4H-SiC, Mg_Si center, 4H, Si(k) site, q = -2, defect concentration 1×10²⁰ cm⁻³, free-carrier scattering neglected, directionally averaged; r2SCAN + T-matrix and Boltzmann transport (remark: this method missed its lab check on dopants that give free carriers; the defect's scattering is probably a little low); κ_lat at 300 K with boundary scattering (L = 20 nm): 26.9 W/m·K; κ_lat at 300 K with boundary scattering (L = 100 nm): 64.5 W/m·K; κ_lat at 300 K with boundary scattering (L = 1000 nm): 145 W/m·K
cubic diamond (C), N_C center, 1 × 10²⁰ cm⁻³ neutral defects, each with 1 unpaired spin; HSE06 (partly with r2SCAN force constants) + T-matrix and Boltzmann transport (remark: the same calculation in r2SCAN missed its lab check; leaves out scattering by the defect's spin or reorientation; from a small supercell, whose images affect the defect strongly); κ_lat at 300 K with boundary scattering (L = 20 nm): 70.5 W/m·K; κ_lat at 300 K with boundary scattering (L = 100 nm): 224 W/m·K; κ_lat at 300 K with boundary scattering (L = 1000 nm): 586 W/m·K
monoclinic Ga2O3, Si_Ga center, Ga lattice site with tetrahedral coordination, defect charge +1, mean over crystal directions, ignoring scattering by mobile carriers; HSE06 (partly with r2SCAN force constants) + T-matrix and Boltzmann transport (remark: the same calculation in r2SCAN missed its lab check on dopants that give free carriers; the defect's scattering is probably a little low); κL at 300 K with 1 × 10¹⁷ defects/cm³: 16.2 W/m·K; κ_lat(300 K) at a defect concentration of 1×10¹⁸ cm⁻³: 16.2 W/m·K; phonon thermal conductivity at 300 K and a defect density of 1 × 10¹⁹ cm⁻³: 16.0 W/m·K; lattice thermal conductivity at 300 K for a defect concentration of 1 × 10²⁰ cm⁻³: 14.5 W/m·K; 300 K lattice thermal conductivity at a defect density of 1E21 cm-3: 9.52 W/m·K
2H-AlN, As_Al center, direction-averaged, defect charge +2, carrier-phonon scattering not included; PBEsol (partly with r2SCAN force constants) + T-matrix and Boltzmann transport (remark: the same calculation in r2SCAN missed its lab check on dopants that give free carriers; the defect's scattering is probably a little low); κL at 300 K with 1 × 10¹⁷ defects/cm³: 312 W/m·K; κ_lat(300 K) at a defect concentration of 1×10¹⁸ cm⁻³: 308 W/m·K; phonon thermal conductivity at 300 K and a defect density of 1 × 10¹⁹ cm⁻³: 277 W/m·K; lattice thermal conductivity at 300 K for a defect concentration of 1 × 10²⁰ cm⁻³: 164 W/m·K; 300 K lattice thermal conductivity at a defect density of 1E21 cm-3: 57.2 W/m·K